Computed values

Crystal	Space group	Functional	Result
orthorhombic SrRhC2	Amm2, #38	DFT (r2SCAN)	EFG Vzz (C) -3.51 ×10²¹ V/m²; C-site field-gradient asymmetry parameter 0.38
monoclinic Tl3OsCl7	Cm, #8	hybrid DFT (HSE06)	calculated smallest direct gap 1.38 eV
orthorhombic Sc6Ag5Sn	Immm, #71	DFT (r2SCAN)	ε″ (interband, 0.5 eV) 53; ε″ (interband, 0.75 eV) 18; ε″ (interband, 1 eV) 16; ε″ (interband, 1.25 eV) 14; ε″ (interband, 1.5 eV) 12; ε″ (interband, 2 eV) 10
Cs3Bi(PO4)2	P-3m1	DFT (r2SCAN)	mn* parallel to the (001) plane 0.49 m₀; electron effective mass along the c axis 1.3 m₀
monoclinic KNb(PO4)2	C2/c, #15	DFT (r2SCAN)	O 2p orbital occupancy per atom 5.0; occupied O 2p band center relative to the valence band maximum -2.70 eV
Y6C4Te	Cmcm	DFT (r2SCAN)	nearest-neighbour Y–C distance 2.33 Å; nearest-neighbour Y–Te distance 3.00 Å
monoclinic La4PTe2Se	P2/m, #10	r2SCAN+rVV10	ε″ (interband, 3 eV) 4.6; ε″ (interband, 5 eV) 8.8
orthorhombic RbH2AsO4	Fdd2, #43	DFT (r2SCAN)	electron effective mass me* along the b direction 0.51 m₀; me* along a 0.51 m₀; electron effective mass along the c axis 0.58 m₀
tetragonal Ir2NiGa	P4/mmm, #123	DFT (r2SCAN)	Fermi-level DOS projected onto Ir 5d orbitals (per eV per Ir atom) 0.61; Fermi-level DOS projected onto Ni 3d orbitals (per eV per Ni atom) 0.89; Fermi-level DOS projected onto Ga 4s orbitals (per eV per Ga atom) 0.017; Fermi-level DOS projected onto Ga 4p orbitals (per eV per Ga atom) 0.043
hexagonal Zr6IrGe2	P-62m, #189	DFT (r2SCAN)	Zr 4d orbital occupancy per atom 3.1; band center ε_4d − EF of occupied Zr states -1.70 eV; Ir 5d orbital occupancy per atom 7.8; band center ε_5d − EF of occupied Ir states -3.44 eV; Ge 4s orbital occupancy per atom 1.4; band center ε_4s − EF of occupied Ge states -8.69 eV
double perovskite Ca3WO6	-	DFT (r2SCAN)	elastic stiffness C46 -6.2 GPa
tetragonal TiCoPt2	I4/mmm, #139	DFT (r2SCAN)	mean atomic volume 14 Å³ per atom